Computed values

1. bare Ru(0001), reaction C6H13S* + H2 → HexSH + H* at a full inhibitor layer of hexanethiol (bound by HexSH → C6H13S* + ½ H2; 5.7 per nm²), 1.57 nm² cell: RPBE//r2SCAN+rVV10 (remark: r2SCAN+rVV10 missed its lab check on layers' densities and losses) reaction energy to the adsorbed products, relative to the separated reactants 1.16 eV, energy of the separated products relative to the separated reactants -0.40 eV, E(separated products) − E(separated reactants), with the surface annealed -0.15 eV, product desorption energy -1.56 eV
2. elementary step Zn(C₂H₅)F* + * → ZnF* + C₂H₅* on Mo(110): optB88-vdW//rev-vdW-DF2 (remark: this method puts whole depositions too far uphill) energy of reaction with all species adsorbed separately -0.83 eV